Relaxed structures from a DFT study of atomic H adsorbed on Si-terminated Mo3Si(110) precovered with 17.0 O per nm²

They can include metastable forms and reference structures, such as a clean host or a free molecule. Learned potentials proposed many of the starting structures, and made any amorphous part.

A slab (HMo48O23Si24), relaxed in rev-vdW-DF2 with the first 32 atoms held:
96
Lattice="11.9807 0 0 -3.9936 11.2955 0 0 0 22.5" pbc="T T F"
Si 5.99 0 6
Si 9.984 1.412 6
Si 1.997 2.824 6
Si 5.99 4.236 6
Si -1.997 5.648 6
Si 1.997 7.06 6
Si 5.99 8.472 6
Si -1.997 9.884 6
Mo 0.499 0.706 6.865
Mo 3.494 0.706 6.865
Mo -0.499 3.53 6.865
Mo 8.486 3.53 6.865
Mo 4.493 6.354 6.865
Mo 7.488 6.354 6.865
Mo 0.499 9.178 6.865
Mo 3.494 9.178 6.865
Mo 7.987 0.706 7.729
Mo 5.99 2.118 7.729
Mo 3.994 3.53 7.729
Mo 1.997 4.942 7.729
Mo 0 6.354 7.729
Mo -1.997 7.766 7.729
Mo 7.987 9.178 7.729
Mo 5.99 10.589 7.729
Mo 1.498 2.118 8.594
Mo 10.483 2.118 8.594
Mo 6.489 4.942 8.594
Mo 9.485 4.942 8.594
Mo 2.496 7.766 8.594
Mo 5.491 7.766 8.594
Mo -1.498 10.589 8.594
Mo 1.498 10.589 8.594
Si 7.974 11.257 9.322
Si 4.051 1.369 9.44
Si 7.98 2.841 9.453
Si 0.017 4.3 9.456
Si 4.01 5.607 9.453
Si 7.956 7.036 9.479
Si -0.017 8.506 9.466
Si 4.012 9.921 9.455
Mo 9.502 0.66 10.333
Mo 2.502 3.562 10.287
Mo 1.482 6.318 10.345
Mo 6.601 0.728 10.404
Mo 5.451 3.459 10.397
Mo -1.479 6.378 10.381
Mo -2.573 9.168 10.445
Mo 6.534 9.234 10.401
Mo 0.013 2.14 10.918
Mo 4.034 7.74 11.015
Mo 2.038 0.742 11.052
Mo 10.031 3.534 11.062
Mo 8.006 4.874 11.307
Mo 5.891 6.221 11.348
Mo 2.11 9.227 11.297
Mo 0.067 10.602 11.275
Mo -0.293 7.814 12.04
O -2.858 10.612 12.034
O 10.866 0.616 12.105
Mo 4.282 1.968 12.109
Mo 7.763 2.195 12.128
Mo 3.226 4.961 12.076
Mo 8.312 7.516 12.054
Mo 0.614 4.842 12.179
Mo 4.935 10.728 12.441
Mo 7.466 9.947 12.651
O 2.501 1.273 13.047
O 9.651 2.766 12.992
O -0.839 9.588 12.966
O 4.749 0.173 13.139
Si 6.364 0.315 13.057
Si 5.662 3.841 13.086
O 8.872 5.794 13.125
O 6.593 7.02 13.123
O 1.41 8.416 13.103
O 3.107 10.131 13.108
Si 1.221 2.311 13.156
O 7.286 3.96 13.154
O 4.975 5.319 13.159
Si -1.495 5.907 13.261
Si 2.735 7.425 13.254
Si 5.202 7.958 13.313
O 1.917 3.744 13.448
O 2.038 5.979 13.487
Si 10.519 1.515 13.584
O 8.65 8.675 13.781
O 5.918 9.338 13.815
O 7.136 1.433 13.926
O 4.76 2.775 13.901
O -0.58 4.757 13.881
O -1.097 7.358 14.074
O 9.583 0.381 14.197
O 0.027 1.797 14.214
Si -1.739 8.921 14.163
O 3.944 7.661 14.369
H -1.579 9.549 15.482

A slab (HMo48O23Si24), relaxed in rev-vdW-DF2 with the first 32 atoms held:
96
Lattice="11.9807 0 0 -3.9936 11.2955 0 0 0 22.5" pbc="T T F"
Si 5.99 0 6
Si 9.984 1.412 6
Si 1.997 2.824 6
Si 5.99 4.236 6
Si -1.997 5.648 6
Si 1.997 7.06 6
Si 5.99 8.472 6
Si -1.997 9.884 6
Mo 0.499 0.706 6.865
Mo 3.494 0.706 6.865
Mo -0.499 3.53 6.865
Mo 8.486 3.53 6.865
Mo 4.493 6.354 6.865
Mo 7.488 6.354 6.865
Mo 0.499 9.178 6.865
Mo 3.494 9.178 6.865
Mo 7.987 0.706 7.729
Mo 5.99 2.118 7.729
Mo 3.994 3.53 7.729
Mo 1.997 4.942 7.729
Mo 0 6.354 7.729
Mo -1.997 7.766 7.729
Mo 7.987 9.178 7.729
Mo 5.99 10.589 7.729
Mo 1.498 2.118 8.594
Mo 10.483 2.118 8.594
Mo 6.489 4.942 8.594
Mo 9.485 4.942 8.594
Mo 2.496 7.766 8.594
Mo 5.491 7.766 8.594
Mo -1.498 10.589 8.594
Mo 1.498 10.589 8.594
Si 3.974 5.598 9.441
Si 7.996 7.017 9.429
Si -3.969 11.255 9.358
Si 4.021 1.406 9.452
Si 7.979 2.833 9.461
Si 0.01 4.314 9.461
Si 0.018 8.514 9.479
Si 3.997 9.926 9.462
Mo 2.518 3.572 10.34
Mo 1.461 6.336 10.34
Mo -2.545 9.102 10.332
Mo 6.555 9.225 10.344
Mo 9.507 0.62 10.41
Mo 6.55 0.763 10.419
Mo 5.457 3.522 10.432
Mo -1.488 6.361 10.387
Mo 0.045 2.193 10.904
Mo 5.974 6.343 11.01
Mo 3.946 7.712 10.996
Mo 9.996 3.528 11.111
Mo 1.986 0.713 11.195
Mo 8.013 4.875 11.32
Mo 2.057 9.22 11.334
Mo -0.029 10.648 11.264
O 10.95 0.777 11.971
Mo 8.34 7.574 11.99
Mo 4.304 2.077 12.136
Mo 7.667 2.226 12.15
Mo 3.255 5.062 12.141
Mo -0.456 7.87 12.068
Mo 4.625 10.28 12.122
Mo 0.6 4.824 12.163
Mo 7.157 9.987 12.607
O -3.039 10.918 12.729
O 6.624 6.805 12.907
O -0.9 9.672 12.906
O 4.694 0.26 13.122
Si 6.32 0.309 13.081
O 2.524 1.421 13.085
O 9.554 2.657 13.053
O 7.198 4.023 13.127
O 8.858 5.811 13.077
O 1.242 8.449 13.098
Si 1.169 2.378 13.229
Si 5.56 4.145 13.164
O 2.916 10.096 13.236
Si -1.526 5.918 13.341
Si 2.569 7.505 13.3
O 1.903 6.03 13.417
Si 5.071 7.31 13.387
O 5.628 8.956 13.431
Si 10.493 1.4 13.508
O 1.867 3.809 13.52
O 8.472 8.734 13.747
O -0.655 4.668 13.802
O 4.812 5.496 13.78
Si -2.264 9.855 13.791
O 9.807 0.007 13.941
O 7.185 1.4 13.912
O 4.834 2.866 13.877
O -1.098 7.359 13.938
O -0.055 1.821 14.215
O 3.754 7.655 14.417
H -2.027 10.34 15.157

A slab (HMo48O23Si24), relaxed in rev-vdW-DF2 with the first 32 atoms held:
96
Lattice="11.9807 0 0 -3.9936 11.2955 0 0 0 22.5" pbc="T T F"
Si 5.99 0 6
Si 9.984 1.412 6
Si 1.997 2.824 6
Si 5.99 4.236 6
Si -1.997 5.648 6
Si 1.997 7.06 6
Si 5.99 8.472 6
Si -1.997 9.884 6
Mo 0.499 0.706 6.865
Mo 3.494 0.706 6.865
Mo -0.499 3.53 6.865
Mo 8.486 3.53 6.865
Mo 4.493 6.354 6.865
Mo 7.488 6.354 6.865
Mo 0.499 9.178 6.865
Mo 3.494 9.178 6.865
Mo 7.987 0.706 7.729
Mo 5.99 2.118 7.729
Mo 3.994 3.53 7.729
Mo 1.997 4.942 7.729
Mo 0 6.354 7.729
Mo -1.997 7.766 7.729
Mo 7.987 9.178 7.729
Mo 5.99 10.589 7.729
Mo 1.498 2.118 8.594
Mo 10.483 2.118 8.594
Mo 6.489 4.942 8.594
Mo 9.485 4.942 8.594
Mo 2.496 7.766 8.594
Mo 5.491 7.766 8.594
Mo -1.498 10.589 8.594
Mo 1.498 10.589 8.594
Si 7.969 11.261 9.324
Si 4.01 9.924 9.442
Si 4.053 1.387 9.451
Si 7.99 2.852 9.453
Si 0.021 4.294 9.464
Si 3.986 5.582 9.459
Si 7.987 7.048 9.462
Si -0.034 8.492 9.45
Mo 2.543 3.557 10.331
Mo 1.484 6.304 10.332
Mo 9.505 0.635 10.385
Mo 6.601 0.755 10.379
Mo 5.476 3.485 10.426
Mo -1.481 6.375 10.399
Mo 6.503 9.262 10.421
Mo -2.609 9.181 10.462
Mo 0.036 2.155 10.921
Mo 3.988 7.672 10.984
Mo 2.039 0.73 11.063
Mo 10.019 3.534 11.082
Mo 5.966 6.317 11.083
Mo 2.06 9.158 11.222
Mo 0.046 10.569 11.246
Mo 7.994 4.889 11.336
Mo -0.318 7.835 12.043
O 10.909 0.696 12.111
Mo 4.362 1.931 12.122
Mo 7.773 2.228 12.096
Mo 8.257 7.513 12.064
O -2.891 10.624 12.054
Mo 0.67 4.866 12.181
Mo 3.345 4.979 12.174
Mo 4.95 10.868 12.619
Mo 7.403 9.995 12.682
Si 6.357 0.225 12.91
O 3.133 10.034 12.916
O 2.558 1.276 13.044
O 9.658 2.775 13.044
O -0.9 9.584 12.973
O 4.759 0.079 13.114
Si 1.31 2.35 13.141
O 8.83 5.799 13.148
O 6.465 6.868 13.051
O 1.377 8.437 13.082
O 7.2 3.969 13.156
Si -1.529 5.905 13.221
Si 5.566 3.903 13.271
Si 2.69 7.438 13.255
Si 5.149 7.88 13.277
O 1.999 3.772 13.465
O 1.99 5.999 13.481
Si 10.634 1.588 13.602
O 7.452 1.071 13.79
O -0.589 4.773 13.835
O 4.627 5.101 13.773
O 8.572 8.67 13.794
O 5.859 9.263 13.798
O 5.022 2.506 13.909
O -1.145 7.355 14.049
O 0.128 1.898 14.224
Si -1.809 8.91 14.16
O 9.903 0.332 14.285
O 3.884 7.699 14.361
H -1.645 9.521 15.487

A slab (Mo48O23Si24), relaxed in rev-vdW-DF2 with the first 32 atoms held:
95
Lattice="11.9807 0 0 -3.9936 11.2955 0 0 0 22.5" pbc="T T F"
Si 5.99 0 6
Si 9.984 1.412 6
Si 1.997 2.824 6
Si 5.99 4.236 6
Si -1.997 5.648 6
Si 1.997 7.06 6
Si 5.99 8.472 6
Si -1.997 9.884 6
Mo 0.499 0.706 6.865
Mo 3.494 0.706 6.865
Mo -0.499 3.53 6.865
Mo 8.486 3.53 6.865
Mo 4.493 6.354 6.865
Mo 7.488 6.354 6.865
Mo 0.499 9.178 6.865
Mo 3.494 9.178 6.865
Mo 7.987 0.706 7.729
Mo 5.99 2.118 7.729
Mo 3.994 3.53 7.729
Mo 1.997 4.942 7.729
Mo 0 6.354 7.729
Mo -1.997 7.766 7.729
Mo 7.987 9.178 7.729
Mo 5.99 10.589 7.729
Mo 1.498 2.118 8.594
Mo 10.483 2.118 8.594
Mo 6.489 4.942 8.594
Mo 9.485 4.942 8.594
Mo 2.496 7.766 8.594
Mo 5.491 7.766 8.594
Mo -1.498 10.589 8.594
Mo 1.498 10.589 8.594
Si 7.967 11.259 9.324
Si 4.053 1.389 9.446
Si 7.992 2.852 9.45
Si -0.029 8.492 9.447
Si 4.011 9.925 9.443
Si 0.021 4.294 9.468
Si 3.984 5.583 9.459
Si 7.983 7.05 9.461
Mo 2.544 3.556 10.33
Mo 1.48 6.305 10.334
Mo 9.504 0.631 10.391
Mo 6.604 0.758 10.377
Mo 5.474 3.484 10.425
Mo -1.482 6.375 10.4
Mo 6.503 9.26 10.421
Mo -2.606 9.175 10.455
Mo 0.03 2.151 10.922
Mo 3.992 7.673 10.983
Mo 2.038 0.734 11.058
Mo 10.02 3.53 11.087
Mo 5.966 6.315 11.084
Mo 2.063 9.154 11.222
Mo 7.994 4.882 11.339
Mo 0.035 10.564 11.257
Mo -0.334 7.838 12.049
O -2.897 10.639 12.041
O 10.901 0.689 12.12
Mo 4.368 1.93 12.12
Mo 7.762 2.229 12.096
Mo 8.267 7.505 12.058
Mo 0.659 4.846 12.174
Mo 3.338 4.981 12.172
Mo 4.963 10.858 12.633
Mo 7.426 9.983 12.69
Si 6.356 0.21 12.901
O -0.902 9.576 12.857
O 3.141 10.024 12.917
O 2.563 1.276 13.036
O 9.654 2.77 13.045
O 4.758 0.082 13.123
Si 1.313 2.345 13.147
O 8.843 5.794 13.136
O 6.47 6.857 13.051
O 1.375 8.442 13.078
O 7.204 3.969 13.156
Si 5.568 3.912 13.263
Si -1.518 5.915 13.256
Si 2.685 7.441 13.259
Si 5.158 7.872 13.282
O 2 3.77 13.464
O 1.982 6.001 13.469
Si 10.631 1.585 13.608
O 8.6 8.65 13.715
O 7.453 1.064 13.776
O -0.586 4.759 13.836
O 4.624 5.105 13.768
O 5.872 9.254 13.8
O 5.025 2.513 13.9
O -1.116 7.384 13.978
O 0.127 1.894 14.224
O 9.896 0.331 14.294
Si -1.773 9.056 14.329
O 3.885 7.696 14.359
